{"compound": "interface of Ga0.3125In0.6875As with In0.25Al0.75As0.5625Sb0.4375 on InP(001)", "method": "HSE06 + SOC", "conduction band step from Ga0.3125In0.6875As to In0.25Al0.75As0.5625Sb0.4375 [eV]": 1.08, "valence band step from In0.25Al0.75As0.5625Sb0.4375 to Ga0.3125In0.6875As [eV]": -0.0726, "calculated Eg(In0.6875Ga0.3125As) [eV]": 0.477, "calculated Eg(In0.25Al0.75As0.5625Sb0.4375) [eV]": 1.49}
{"compound": "interface of GaN with Al0.875In0.125N on GaN(0001)", "method": "HSE06 + SOC", "conduction band step from GaN to Al0.875In0.125N [eV]": 0.652, "calculated Eg(GaN) [eV]": 3.22, "calculated Eg(In0.125Al0.875N) [eV]": 4.34}
{"compound": "trigonal Ag2F(10-10)/tetragonal Nd2O2Te(103)", "method": "r2SCAN+rVV10", "minimum distance across the interface d_min [Å]": 2.26, "dipole-induced potential shift at the interface [eV]": 0.637}
{"compound": "cubic ZnSe(110)/tetragonal CuAlS2(101)", "method": "r2SCAN+rVV10", "ideal work of separation [J m⁻²]": 0.665, "minimum distance across the interface d_min [Å]": 2.37, "dipole-induced potential shift at the interface [eV]": -0.601}
{"compound": "tetragonal Ca2CdZnZr2Ti2O12", "space_group": "P4_2", "system": "substrate: Si(001)", "method": "MS2", "ε_misfit on Si(001) (best simple lattice match) [%]": 0.6, "misfit strain for the best symmetry-preserving match to Si(001) [%]": 0.6, "misfit strain for the best simple symmetry-preserving match to Si(001) [%]": 0.6, "minimum matching area on Si(001) within 2% lattice mismatch [Å²]": 59}
{"compound": "cubic Sc2O3(100)/rhombohedral Al2O3(01-12)", "method": "r2SCAN+rVV10", "ideal work of separation [J m⁻²]": 1.64, "minimum distance across the interface d_min [Å]": 1.72, "dipole-induced potential shift at the interface [eV]": -1.18}
{"compound": "orthorhombic TiGe2(010)/cubic BN(111)B", "method": "r2SCAN+rVV10", "minimum distance across the interface d_min [Å]": 1.95, "dipole-induced potential shift at the interface [eV]": -0.233}
{"compound": "cuprite Cu2O(111)/orthorhombic AlGaN2(010) [wurtzite (10-10)]", "method": "r2SCAN+rVV10", "ideal work of separation [J m⁻²]": 2.25, "minimum distance across the interface d_min [Å]": 1.89, "dipole-induced potential shift at the interface [eV]": 0.125}